Computed values

HSE12 gives the (11-20) surface of Sr2SbBr [R-3m] (11.9 Å film) a computed band gap of 1.42 eV.